{"compound": "Co2Ni", "space_group": "P-3m1", "method": "GGA-PBEsol", "magnetic moment per atom [Bohr magnetons per atom]": 1.27}